Calculated properties

compound & symmetry & case & method & remark & defect formation energy [eV] \\
\hline
Zr$_{6}$AgIn & #200 & V$_\text{Ag}$[0], 32-atom cell, μ$_{i}$ = μ$_{i}$(pure element) & HSE & doubtful: it includes the strain energy of another functional's geometry & 3.24 \\